DFT results

L10 NiCu was studied in DFT (PBEsol), where its E_f equals 0.05 eV per atom. the cesium lutetium cadmium telluride CsLuCd2Te4 (space group P3m1) was studied in DFT (r2SCAN), where its E_f equals -1.06 eV per atom.